r2SCAN+U gives Mg2VO2(BO3) [Pbam, #55] a K0 of 171 GPa.